Within PBEsol, the step along [011] on the (100) surface of TiN (Fm-3m) (unreconstructed, one layer high, from the vicinal (3 -1 1) surface with terraces 4.5 Å wide, lowest-energy edge termination in PBEsol at midway chemical potentials, whose least coordinated atom is N with 3 neighbours, with 0.5 more N atoms per period than the crystal and its terraces would have) (remark: the same calculation in r2SCAN+rVV10 missed its lab check) is found to have a formation energy per step period at the center of the chemical potential range bounded by the pure elements of 1176 meV, a ledge energy per unit length at the centre of the chemical potential window set by the pure elements of 395.0 meV/Å, a formation energy per step period at the chemical potential of elemental titanium of 2148 meV and a formation energy per step period at the chemical potential of elemental nitrogen of 204 meV.